Q: What does r²SCAN+rVV10 on rev-vdW-DF2 geometries give for an ordered monolayer of the carboxylic acid C8H8O2 (R-COOH → RCOO* + H*, R = benzyl, H* on a surface anion) on clean (-111) surface of monoclinic HfO2 (4.58 molecules per nm², 2 per cell) (remark: not checked against measurements)?
A: The reaction energy per molecule relative to the uncoated surface and gas-phase molecules (negative = favorable) is -2.57 eV.